Computed values

Compound; Space group; System; Method; Result; experiment
VMoS4; P21/c; at 5 GPa; PBE; "lattice constant a 5.826 Å; lattice constant b 5.834 Å; lattice constant c 5.833 Å; density 4.610 g/cm³; mean distance to the nearest neighbour 2.398 Å; mean distance from the Mo site to its 6 nearest neighbours 2.412 Å"; -
ordered Na0.5Li0.5NbO3; R3; +1% biaxial strain in the (0001) plane; PBEsol; "lattice constant a 5.389 Å; lattice constant c 13.72 Å; density 4.501 g/cm³; mean distance to the nearest neighbour 1.962 Å; shortest distance from Na to its first shell of neighbours 2.326 Å; longest distance from Na to its first shell of neighbours 2.521 Å"; -
Nd2Mn3Al9; Cmcm; -; PBE; "lattice constant a 13.14 Å; lattice constant b 7.705 Å; lattice constant c 9.740 Å"; -
calcite-type NiCO3; -; -1% uniaxial strain along [11-20]; r2SCAN; "lattice constant a 4.595 Å; lattice constant c 14.67 Å; density 4.437 g/cm³; mean distance to the nearest neighbour 1.442 Å; shortest distance from O to its first shell of neighbours 1.289 Å; longest distance from O to its first shell of neighbours 1.289 Å"; "unstrained NiCO3 (gaspeite, R-3c): a = 4.609, c = 14.737 Å; unstrained NiCO3 (rhombohedral, R-3c): density = 4.387 g/cm³ (299 K, X-ray cell volume)"
TaVO5; P2/m; at 5 GPa; r2SCAN; "lattice constant a 3.744 Å; lattice constant b 3.623 Å; lattice constant c 12.53 Å; density 6.157 g/cm³; mean distance to the nearest neighbour 1.829 Å; shortest distance from O to its first shell of neighbours 1.732 Å"; -
ordered LiZnP0.5As0.5; R3m; +3.6% biaxial strain in the (0001) plane; PBE; "lattice constant a 4.295 Å; lattice constant c 20.01 Å; density 3.903 g/cm³; mean distance to the nearest neighbour 2.519 Å; shortest distance from Zn to its first shell of neighbours 2.455 Å; longest distance from Zn to its first shell of neighbours 3.015 Å"; -
Zr3GeO8; Immm; -1% uniaxial strain along [010]; PBE; "lattice constant a 6.406 Å; lattice constant b 6.720 Å; lattice constant c 6.785 Å; density 5.393 g/cm³; mean distance to the nearest neighbour 1.999 Å; shortest distance from Zr to its first shell of neighbours 2.055 Å"; -
MnFePtCo5; Pmmm; -2.4% uniaxial strain along [001]; PBEsol; "lattice constant a 3.564 Å; lattice constant b 5.065 Å; lattice constant c 4.945 Å; density 11.17 g/cm³; mean distance to the nearest neighbour 2.433 Å; shortest distance from Co to its first shell of neighbours 2.395 Å"; -
MoN; P63/mmc; -0.8% biaxial strain in the (0001) plane; r2SCAN; "lattice constant a 2.823 Å; lattice constant c 11.44 Å; density 9.247 g/cm³; mean distance to the nearest neighbour 2.150 Å; shortest distance from Mo to its first shell of neighbours 2.130 Å; longest distance from Mo to its first shell of neighbours 2.208 Å"; unstrained MoN (hexagonal): density = 9.2 g/cm³ (298 K)
Nb3MoRu4; Pmmm; -; r2SCAN; "lattice constant a 2.977 Å; lattice constant b 6.008 Å; lattice constant c 6.972 Å; density 10.37 g/cm³; mean distance to the nearest neighbour 2.702 Å; shortest distance from Mo to its first shell of neighbours 2.662 Å"; -
GdAgZrO4; Pbcm; -; PBE+U; "lattice constant a 13.39 Å; lattice constant b 5.760 Å; lattice constant c 5.642 Å"; -
Cd2HgF6; P-3m1; +1.5% biaxial strain in the (0001) plane; r2SCAN; "lattice constant a 3.915 Å; lattice constant c 9.276 Å; density 7.276 g/cm³; mean distance to the nearest neighbour 2.324 Å; shortest distance from Cd to its first shell of neighbours 2.292 Å; longest distance from Cd to its first shell of neighbours 2.377 Å"; -
Ba3ZrTi2O9; P4mm; -; PBEsol; "lattice constant a 4.053 Å; lattice constant c 12.14 Å; density 6.188 g/cm³; mean distance to the nearest neighbour 2.145 Å; shortest distance from O to its first shell of neighbours 1.870 Å; longest distance from O to its first shell of neighbours 2.068 Å"; -
Mg3InGaO6; R3m; -4.5% uniaxial strain along [0001]; PBEsol; "lattice constant a 3.374 Å; lattice constant c 38.81 Å; density 4.602 g/cm³; mean distance to the nearest neighbour 1.939 Å; shortest distance from O to its first shell of neighbours 1.877 Å; longest distance from O to its first shell of neighbours 2.187 Å"; -
Ba2LaTaO6; R-3; +2% biaxial strain in the (0001) plane; PBE; "lattice constant a 6.324 Å; lattice constant c 14.67 Å; density 6.769 g/cm³; mean distance to the nearest neighbour 2.225 Å; shortest distance from O to its first shell of neighbours 2.032 Å; longest distance from O to its first shell of neighbours 2.032 Å"; -
ordered W0.5Mo0.5S2; P-6m2; -1.5% biaxial strain in the (0001) plane; PBE+D3(BJ); "lattice constant a 3.104 Å; lattice constant c 12.16 Å; density 6.678 g/cm³; mean distance to the nearest neighbour 2.394 Å; shortest distance from W to its first shell of neighbours 2.398 Å; longest distance from W to its first shell of neighbours 2.398 Å"; -